Ti3Ta3Si4(011) slab [Amm2], Ta-terminated, with Si and Ti beneath by r2SCAN => work function Φ 3.55 eV